Formula; Symmetry; Case; Functional; Remark; Result
Si–Si bond breaking by F⁻ attack on SiF3-SiH2SiH3 in water (cluster model for Si); -; 3 additional explicit H₂O, etchant at 1 mol L⁻¹, associative reaction path; ωB97M-V/C-PCM//B3LYP-D4; "this method missed its lab check; the change with temperature is unreliable"; log₁₀(k_TST/s⁻¹) per bond (80 °C, [etchant] = 1 M) 3.2
step Pt(C8H12)* → Pt* + C8H12* on Pt(111); -; cod: 1,5-cyclooctadiene; rev-vdW-DF2; "this method missed its lab check; a much lower path may exist; DFT didn't follow the whole path"; activation barrier relative to the adsorbed reactant 2.20 eV
amorphous Hf0.5Zr0.5O2 on an amorphous SiO2 substrate; -; "Si atom (bonded to 4 O at 1.57 to 1.73 Å; 2.1 Å from the defect's centre; 1.6 Å into the amorphous SiO2 from the interface) at an O vacancy (charge +2; 3.1 Å into the amorphous SiO2 from the interface) in a stack"; HSE06 ΔSCF; "atoms' shifts narrowly missed their lab check; one small model of the interface; includes a wider rearrangement of the stack; the frozen core made Si's shifts 12% too large in test molecules"; defect-induced shift in the Si 2p binding energy of the same atom 0.42 eV
amorphous In-Ga oxide (In:Ga = 1:5); -; "O atom (bonded to 3 Ga; 3.84 Å from the defect) at an O vacancy (charge +2; the missing O was bonded to 1 In and 2 Ga; nearest metals Ga at 2.4 Å, Ga at 2.6 Å, In at 2.6 Å, In at 3.0 Å and Ga at 3.1 Å)"; HSE06 on r2SCAN geometries; "such values missed their lab check; a learned potential made the glass; includes a lasting rearrangement of the glass"; nuclear quadrupole coupling constant C_Q of ¹⁷O 4.19 MHz
4H-SiC; P63mc; C on Si's site next to Cl on C's site, 4H polytype, charge +2, spin 1/2, on the hexagonal site of Si and the quasi-cubic site of C, about Cs symmetry, nucleus: Si with 4 C at 1.87 to 1.92 Å, 2.8 Å from the atom with the most spin, mean of 2 alike; r2SCAN on HSE06 geometries; the isotropic part lacks core polarization; "isotropic hyperfine constant a(²⁹Si) -19.4 MHz; ²⁹Si anisotropic hyperfine parameter b (with A∥ = a + 2b) -1.59 MHz"
Ta2N; P-31m; P migration by the interstitial mechanism, at rest P takes a site of N and pushes that atom out, in the fastest direction, within the (001) plane, under 1 bar of P2, as if the solution stayed dilute and no compound formed; PBEsol + harmonic transition-state theory on rescaled r2SCAN geometries and vibrations; "not checked against measurements; the lowest interstitial has a host atom off its site, which may take a high barrier to reach; in the undisturbed crystal it would dissolve less, bind to vacancies more strongly and perhaps move faster; one saddle of the network is mostly a move of host atoms, with an assumed prefactor; reaching this path from the most stable site may cost more"; "log10 permeability in atoms/(m·s) at 100 °C -34.1; log10 permeability in atoms/(m·s) at 400 °C -11.3; log10 permeability in atoms/(m·s) at 800 °C -0.6"
amorphous In-Ga-O with In:Ga = 1:2; -; "O atom (bonded to 1 In and 2 Ga; 2.81 Å from the defect) at an O vacancy (charge +2; the missing O was bonded to 2 In and 1 Ga; nearest metals In at 2.2 Å, In at 2.3 Å, Ga at 2.8 Å, Ga at 3.3 Å and Ga at 3.5 Å)"; HSE06 on r2SCAN geometries; "such values missed their lab check; a learned potential made the glass; includes a lasting rearrangement of the glass"; nuclear quadrupole coupling constant C_Q of ¹⁷O 6.09 MHz
orthorhombic Hf0.5Zr0.5O2 between TiN(111) electrodes with 5.6 more O per nm²; -; "added Si atom (bonded to 2 O at 1.66 to 1.78 Å and 2 Ti at 2.50 to 2.54 Å; 2.0 Å into the orthorhombic Hf0.5Zr0.5O2 from the electrode's outer plane that the polarization points towards) at Si on Hf's site (2.0 Å into the orthorhombic Hf0.5Zr0.5O2 from the electrode's outer plane that the polarization points towards) in a stack"; DFT-r2SCAN; "one small model of the interface; the oxide has a head-to-head domain wall; includes a wider rearrangement of the stack; atoms move off their sites"; "ground-state net Bader charge on the silicon atom 0.82 e; electron gain on the core-hole atom in bands within about 1 eV of the Fermi level 0.00"
pristine cobalt (0001) substrate; -; "surface Co atom (bonded to 9 Co, and to Cl of the adsorbate; level with the adsorbate-free surface's top heavy atom; one of 11 alike) beside reacted SnCl4 (split into Sn (on Co) and 4 × Cl (on Co)), θ = 1.19 nm⁻²"; r2SCAN ΔSCF on r2SCAN+rVV10 geometries; "its lab check passed, but had no case like this; other products may be lower; about the mean of a spin-split line"; "Co 2p3/2 CLS relative to the substrate component -0.14 eV; Co 2p3/2 BE shift from the substrate line (initial-state part only) -0.13 eV; core-hole screening contribution to the Co 2p3/2 BE shift relative to the substrate signal -0.01 eV"
Si(100)(2×1) with H–Si–Si–H dimers after taking up 0.8 × 10¹⁴ HF/cm²; -; recoil ejection of H from the surface, H bonded to 1 surface Si atom and 0.01 Å lower than the highest atom, initial velocity along the outward normal, 1.18 nm² supercell, T = 0 K; DFT-r2SCAN; Bader's method divides the host's own bonds unreliably; mean Bader charge ⟨q_Si⟩ of its bonding partners before the recoil 0.58 e
ferroelectric orthorhombic HfO2; -; N–Zr complex (NO–ZrHf), charge 0, spin 1/2, on the O site with 3 Hf at a mean 2.10 Å, about C1 symmetry, nucleus: Zr with 6 O at 2.04 to 2.24 Å and 1 N at 2.19 Å, part of the defect, 2.19 Å from the atom with the most spin; DD-PBE0 on HSE06 geometries; "the electron may be partly the host's own; the sign means little, as η is near 1"; CQ(⁹¹Zr) -28.5 MHz
solid Li2(diglyme)(hfac)2(H2O); -; crystalline molecular solid, P-1, 2 formula units per primitive unit cell, crystallographic disorder removed in the model; rev-vdW-DF2; "this method missed its lab check on differences between like compounds; this functional's sublimation energies depend on the pseudopotentials"; solid-to-gas enthalpy change at 298 K 168.6 kJ/mol
diamond-cubic Ge; -; Al–In complex (AlGe–InGe), total magnetic moment 0 μB for q = 0 and 1 μB for q = -1; HISS; "the pair isn't bound at some charges; such values missed their lab check"; "vertical emission energy for radiative capture of an electron by the defect in charge state 0 0.61 eV; E_abs for electron photoemission to the conduction band from q = -1 (vertical) 1.00 eV; vertical emission energy for radiative hole capture at charge state -1 0.06 eV; vertical photoionisation energy for hole release from charge state 0 0.45 eV"
polar orthorhombic Hf0.5Zr0.5O2 (space group 29) with cation-site Zn at 3.12% and compensating O vacancies on 1.56% of the O sublattice; -; biaxially strained (0%) (001) film, single Zr16Hf15ZnO63 SQS, coherent polarization reversal through the tetragonal structure; r2SCAN+rVV10; -; "average anion displacement relative to the cations 0.536 Å; path-averaged dynamical charge of the anion -1.96 e"
combined attack of HF(aq) and H3O⁺(aq) that cleaves the Si–N bond in silicon nitride modeled as the cluster Si(NH2)3-NHSiF3; -; 3 more waters included explicitly, 1 mol dm⁻³ etchant with its components already associated, proceeds associatively; r2SCAN-D4/SMD//B3LYP-D4; "this method missed its lab check; no saddle was found, so a constrained structure stands in for it"; ΔG(separated reactants → TS1) for Si-F formation with 2 H transfers at 25 °C -17.9 kJ/mol
the gas-phase dissociation Nb(vinyl)F4 → Nb(vinyl)F3 + F; -; -; CCSD(T)//ωB97X-D3(BJ); not checked against measurements; bond dissociation energy (BDE) at 0 K 5.36 eV